Calculations on PbCdS2 (R-3m, no. 166) with r2SCAN meta-GGA yield a formation energy of -0.70 eV/atom.